Simulation summary

hexagonal GaN, rhodium in an interstitial position, M_tot = 2 μ_B at q = +1, M_tot = 1 μ_B at q = 0 by HSE06 hybrid DFT (remark: one vibration describes it poorly; from an extrapolated curve; such barriers missed their lab check, and real ones can be far lower) => Eb,p (classical, CC diagram, q = 0 before capture) 1.29 eV
beta-Si3N4 in P63/m, Si on N's site next to a vacancy of N, on the N site with 3 Si neighbours at a mean 1.73 Å and the N site with 3 Si neighbours at a mean 1.74 Å, net spin 0 μB at charge +2 and 1 μB at charge +1, in a metastable form at charge +2 by HISS (remark: from an extrapolated curve; such barriers missed their lab check, and real ones can be far lower) => classical e⁻ capture barrier (CCD curve crossing, q_initial = +2) 2.49 eV